compound & space group & system & functional & remark & result \\
\hline
InGaZnO4 & P2/m & N on O's site, with its cations ordered, on the O site with 2 Ga + 2 Zn neighbours at a mean 1.99 Å, net spin 2 μB at charge +1 and 1 μB at charge 0, in a metastable form at charge 0 & DD-r2SCAN & one charge is never the lowest (negative U); such barriers missed their lab check, and real ones can be far lower & classical electron trapping barrier from configuration-coordinate potential energy curves, defect charge +1 before capture 0.65 eV; electron capture barrier from Marcus theory (initial charge state +1) 0.90 eV; classical hole trapping barrier from configuration-coordinate potential energy curves, defect charge 0 before capture 0.11 eV; hole capture barrier from Marcus theory (initial charge state 0) 0.06 eV \\
HfO2:Sc (6.25 cat%) in the monoclinic P21/c phase with compensating V_O on 1.56% of sites & - & relaxed lattice parameters and positions (zero stress), one Hf30Sc2O63 SQS, no configurational averaging & r2SCAN+rVV10 & - & mean Born charge of scandium 3.86 e; mean Born charge of hafnium 5.11 e; mean Born charge of oxygen -2.56 e \\